| Compound | Symmetry | Case | Theory | Remark | Result |
|---|---|---|---|---|---|
| wurtzite GaN | - | oxygen-sulfur pair (O_N–S_N), net spin 1 μB at charge +1 and 0 μB at charge 0 | DD-r2SCAN | one charge is never the lowest (negative U); the pair isn't bound at some charges; from an extrapolated curve; such values missed their lab check | relaxation energy (charge 0, from the geometry of charge +1) 0.89 eV |
| 4H-SiC | P63mc | phosphorus-vacancy pair (P_Si–V_C), on the quasi-cubic site of C and the quasi-cubic site of Si, net spin 0 μB at charge +1 and 1 μB at charge 0, in a metastable form at charge +1 | r2SCAN | such values missed their lab check | relaxation energy (charge +1, from the geometry of charge 0) 0.50 eV; Huang Rhys factor (charge +1, from the geometry of charge 0) 12; effective phonon energy (charge +1, along the +1/0 configuration coordinate) 37 meV; relaxation energy (charge 0, from the geometry of charge +1) 0.48 eV; Huang Rhys factor (charge 0, from the geometry of charge +1) 11; effective phonon energy (charge 0, along the +1/0 configuration coordinate) 39 meV |